* B3 AlAs, -1.6% biaxial strain in the (110) plane: r²SCAN (remark: doubtful: the result may have an error that comes from the set-up or the analysis) electron effective mass 0.32 m₀ [experiment: unstrained AlAs (zincblende, F-43m): electron mass 0.35 m_e (X minimum)]
* ordered Mg$_{0.5}$Zn$_{0.5}$O (P4/mmm, tetragonal), +1.5% shear strain between [001] and [100]: r²SCAN electron effective mass 0.26 m₀
* cubic SrF$_2$, +0.75% biaxial strain in the (110) plane: vdW-DF-cx electron effective mass 0.50 m₀
* 3R-CuLaO$_2$: r²SCAN electron effective mass 0.75 m₀
* BeZnS2 (P-4m2), -0.5% uniaxial strain along [100]: PW91 electron effective mass 0.41 m₀
* NaCl-type BaTe, -1.5% uniaxial strain along [110]: PBE+D3(BJ) (remark: doubtful) electron effective mass 0.37 m₀
* InI (Cmcm, orthorhombic): PBE electron effective mass 0.23 m₀
* β-CuI (P6$_3$mc, hexagonal): PW91 electron effective mass 0.15 m₀ [experiment: CuI (cubic (Td)): electron mass 0.3 m_e (single crystal)]
* B1 BaS, +0.75% biaxial strain in the (111) plane: revPBE electron effective mass 0.46 m₀
* MgZnTe2 (P-4m2), -0.5% biaxial strain in the (001) plane: MS2 electron effective mass 0.16 m₀
* ordered Mg$_{0.25}$Zn$_{0.75}$Se (Cm, monoclinic): PBE electron effective mass 0.12 m₀
* perovskite CsCdF3, (001) biaxial strain, ε_∥ = +2%, ε_⊥ = 0: r²SCAN electron effective mass 0.43 m₀
* wurtzite BAs: mBJ electron effective mass 0.33 m₀
* ZrSiC$_2$ (R3m, rhombohedral): PBE electron effective mass 0.50 m₀
* AlBAs$_2$ (P$\bar{4}$m2, tetragonal), +2% biaxial strain in the (001) plane: PBE+D3(BJ) (remark: doubtful) electron effective mass 0.21 m₀
* CaCN2 (R-3m), +1.6% biaxial strain in the (0001) plane, other dimensions held: PBE electron effective mass 0.63 m₀
* cuprite Cu$_2$O, -0.5% biaxial strain in the (001) plane: MS2 electron effective mass 0.98 m₀ [experiment: unstrained Cu2O (cuprite, Pn-3m): electron mass 0.99 m_e (polaron mass, before polaron correction)]
* ordered Sc$_{0.5}$Al$_{0.5}$N (R3m, rhombohedral), +1% uniaxial strain along [1-100], other dimensions held: PBEsol (remark: doubtful) electron effective mass 1.68 m₀
* YScIn$_2$N$_4$ (I$\bar{4}$m2, tetragonal): PBEsol electron effective mass 0.19 m₀
* GeC (R-3m), -1.2% uniaxial strain along [0001]: PBEsol electron effective mass 0.31 m₀
* antifluorite Li$_2$Te (Fm$\bar{3}$m, cubic), -1.2% uniaxial strain along [111]: PBE electron effective mass 0.36 m₀
* ordered Ge$_{0.75}$Si$_{0.25}$ (P$\bar{4}$m2, tetragonal): PBEsol (remark: doubtful: the gap is so narrow that the bands may be inverted) electron effective mass 0.10 m₀
* cubic GaP: PBE+D3 (remark: doubtful) electron effective mass 0.32 m₀ [experiment: electron mass 0.35 m_e (zincblende, X minimum)]
* zincblende CdS (F$\bar{4}$3m, cubic), -2.25% biaxial strain in the (111) plane, other dimensions held: GLLB-SC electron effective mass 0.17 m₀ [experiment: unstrained CdS (phase not stated): electron mass 0.21 m_e (weighted average over directions)]